{"formula": "CrZrCN", "sg": "R3m", "xc": "SevenNet-0 (machine-learned potential)", "remark": "not the ground state", "formation energy [eV per atom]": -0.68}
{"formula": "MgZnSe2", "sg": "P3m1", "xc": "PET-OMat-S+D3(BJ) (machine-learned potential)", "formation energy [eV per atom]": -0.92}
{"formula": "B4PSb3", "sg": "Amm2, No. 38", "xc": "DFT (PBE)", "formation energy [eV per atom]": 0.29}
{"formula": "ordered In0.75Al0.25As0.5P0.5", "sg": "Amm2, No. 38", "xc": "PET-OMat-S+D3(BJ) (machine-learned potential)", "formation energy [eV per atom]": -0.24}
{"formula": "Ru3Zr2N5", "sg": "R-3m", "xc": "revPBE", "remark": "doubtful: it includes the strain energy of another functional's geometry", "formation energy [eV per atom]": -0.39}
{"formula": "LiBiSCl2", "sg": "Cmcm, No. 63", "xc": "r²SCAN+D3(BJ)", "formation energy [eV per atom]": -1.32}
{"formula": "CoZnGeO4", "sg": "Pnma, No. 62", "xc": "PBE+U", "formation energy [eV per atom]": -1.77}
{"formula": "CdSiO3", "sg": "Imm2, No. 44", "xc": "r2SCAN meta-GGA", "formation energy [eV per atom]": -2.11, "measured": "CdSiO3 (monoclinic, P21/c): formation enthalpy = -1189 kJ/mol (298 K)"}
{"formula": "In2Si2O7", "sg": "C2/m", "xc": "DFT (PBE)", "formation energy [eV per atom]": -2.25}
{"formula": "ordered Sn0.5Ge0.5O2", "sg": "F-43m, No. 216", "xc": "DFT (PBEsol)", "formation energy [eV per atom]": -1.41}
{"formula": "SnO2", "sg": "Fd-3m, No. 227", "xc": "PBEsol+D3(BJ)", "formation energy [eV per atom]": -1.21, "measured": "SnO2 (P42/mnm): formation enthalpy = -577.6 kJ/mol, or -1.995 eV/atom (298 K)"}
{"formula": "Sr4Bi2PN", "sg": "Amm2, No. 38", "xc": "DFT (PBE)", "formation energy [eV per atom]": -0.69}
{"formula": "ordered AlP0.25As0.5Sb0.25", "sg": "Cm, No. 8", "xc": "DFT (PBE)", "formation energy [eV per atom]": -0.43}
{"formula": "MnFe3", "sg": "P-6m2, No. 187", "xc": "DFT (PBE)", "formation energy [eV per atom]": 0.11}
{"formula": "rhombohedral Al4C3", "xc": "MS2", "remark": "doubtful: it includes the strain energy of another functional's geometry", "formation energy [eV per atom]": -0.20, "measured": "formation enthalpy = -209 kJ/mol (298 K)"}
{"formula": "FeAl2B6", "sg": "R-3m, No. 166", "xc": "r2SCAN meta-GGA", "remark": "doubtful: it includes the strain energy of another functional's geometry", "formation energy [eV per atom]": -0.06}
{"formula": "ordered Na2HgSb0.5As0.5", "sg": "Amm2, No. 38", "xc": "PET-MAD-S 1.6 (machine-learned potential)", "formation energy [eV per atom]": -0.32}
{"formula": "Hf3Ti2WN6", "sg": "Pm, No. 6", "xc": "DFT (PBEsol)", "formation energy [eV per atom]": -1.66}
{"formula": "YIn3Te4", "sg": "I422, No. 97", "xc": "r2SCAN meta-GGA", "formation energy [eV per atom]": -0.53}
{"formula": "LiMgSn", "sg": "P6_3/mmc, No. 194", "xc": "MACE-MPA-0 (machine-learned potential)", "formation energy [eV per atom]": -0.25}
{"formula": "ZrNiSi2", "sg": "Pmn2_1, No. 31", "xc": "r²SCAN+rVV10", "remark": "doubtful: it includes the strain energy of another functional's geometry", "formation energy [eV per atom]": -0.66}
{"formula": "TaSbS5", "sg": "Cmcm, No. 63", "xc": "DFT (PBE)", "formation energy [eV per atom]": -0.07}
{"formula": "CdPbO2", "sg": "P4mm", "xc": "DFT-LDA", "formation energy [eV per atom]": -0.99}
{"formula": "MgGdNi4", "sg": "F-43m, No. 216", "xc": "PET-OMat-S (machine-learned potential)", "formation energy [eV per atom]": -0.37}